Calculated properties

GaAs (F-43m), Se on As's site at the Ga core of the 30° Shockley partial, Burgers vector 1/6⟨112⟩, line along ⟨110⟩, glide plane (111), core structure: glide set, with its core atoms paired along the line, one defect per 16.0 Å of line by r²SCAN -> Se nearest-neighbour distance at the dislocation core (q = +1) 2.51 angstrom, Löwdin Q(Se), core site, charge state +1 0.02 e, distance r from the core center, most stable site, charge state +1 3.1 angstrom, excess Voronoi volume of its most stable site in the clean dislocation core, for charge state +1 -0.4 %